DFT results

- TiIrF5 [I-4]: r2SCAN+U calculated band-gap energy 0.95 eV